First-principles data

Task: estimate the PBEsol result for RbTaSCl4 in C2.
Answer: shortest Cl nearest-neighbour distance 2.359 Å and distance from chlorine to the furthest atom in its first coordination sphere 2.366 Å